First-principles data

Zn$_{2}$Ti$_{3}$O$_{8}$ (#166) by HSE06 => formation energy per atom -2.64 eV per atom